Computed values

According to PBEsol0, Ge1 O3 Sn1 (R3̄) (+2% uniaxial strain parallel to [112̄0]) has a calculated electronic band gap of 3.42 eV.

According to DFT (LDA), Al2 C4 Ti3 W3 (P3m1) (-1.6% uniaxial strain parallel to [0001]) has a calculated electronic band gap of 0.00 eV.